First-principles data

SrP3 (space group C2/m, #12) by OFR2 (remark: doubtful: it includes the strain energy of another functional's geometry) -> formation energy from the elements -0.73 eV per atom
U2Ni2In (space group P4/mbm, #127) by DFT-LDA -> formation energy from the elements 0.06 eV per atom
Zr4Ag4Si5Ge3 (space group I-42m, #121) by PET-OMAD-S (machine-learned potential) -> formation energy from the elements -0.46 eV per atom
In2AlGaSe3Te (space group Pm, #6) by rev-vdW-DF2 -> formation energy from the elements -0.50 eV per atom
Na2LiRhH6 (space group Fm-3m) by MACE-MPA-0 (machine-learned potential) -> formation energy from the elements -0.40 eV per atom
Ba6S5 (space group C2/m, #12) by LAK (remark: doubtful: it includes the strain energy of another functional's geometry) -> formation energy from the elements -2.20 eV per atom
MgAg8In2 (space group C2/m, #12) by DFT-LDA (remark: doubtful: it includes the strain energy of another functional's geometry) -> formation energy from the elements -0.08 eV per atom
pyrite-type zinc diselenide (space group Pa-3, #205) by DFT-LDA -> formation energy from the elements -0.34 eV per atom
AgCuSn (space group I4/mmm, #139) by HSE (remark: doubtful: it includes the strain energy of another functional's geometry) -> formation energy from the elements 0.05 eV per atom
Nb2Ir2GaSb (space group I-42d, #122) by HSE -> formation energy from the elements -0.77 eV per atom
MgHf5Ni6 (space group Immm) by GGA-PBEsol -> formation energy from the elements -0.43 eV per atom
BaSrCu6O8 (space group Immm, #71) by HSE (remark: doubtful: it includes the strain energy of another functional's geometry) -> formation energy from the elements -1.27 eV per atom